Simulation summary

Task: estimate the DFT-r2SCAN result for the platinum/Ga2AsSb (110) interface.
Answer: interface energy -1.34 J/m²

Task: estimate the DFT-r2SCAN result for Sr on Cd2SeTe(001).
Answer: interface energy -6.15 J/m²